Formula	Space group	Method	Remark	Formation energy [eV/atom]
PbCaZnS3	Cmcm, orthorhombic	PET-MAD-S 1.6 (machine-learned potential)	-	-1.3
TaZn	P4/nmm, tetragonal	r²SCAN+rVV10	doubtful: it includes the strain energy of another functional's geometry	0.2
Sc3CuZn2CdSi2	Amm2, orthorhombic	PET-MAD-S 1.6 (machine-learned potential)	-	-0.6
Cu2CoI4	Fmm2	TPSS	doubtful: it includes the strain energy of another functional's geometry	-0.1